Cu2GaAlO4(10-10) (space group P-3m1) (t_film = 5.0 Å) was studied in DFT (r2SCAN), where its ionisation energy equals 5.0 eV.
A-lanthanum oxide(0001) (t_film = 6.2 Å) was studied in TPSS, where its ionisation energy equals 5.5 eV.
A 2D sheet of Ga2TeSe was studied in WC (remark: doubtful), where its ionisation energy equals 5.5 eV.
A 2D sheet of SnSSe was studied in DFT (PBEsol) (remark: doubtful), where its ionisation energy equals 6.1 eV.